Simulation summary

At the r²SCAN level, Fr₂ZnF₅ (space group P4/mmm) (+2% uniaxial strain along [110]) (remark: doubtful: the average over energy may be far from the value at the Fermi level itself, and can even change the other way) shows a density of states N(E) averaged over approximately EF ± 0.2 eV of 0.882 states/eV per atom. At the GGA-PBEsol level, Mn₂Sn (space group I4/mmm) shows a density of states N(E) averaged over approximately EF ± 0.2 eV of 1.110 states/eV per atom, an average vF of 2.190 10⁵ m/s, a spin polarisation in the vicinity of the Fermi level of 40.62 %, a Voigt–Reuss–Hill shear modulus of 45.43 GPa, an aggregate Young's modulus Y (VRH) of 122.4 GPa and a C11 of 149.5 GPa.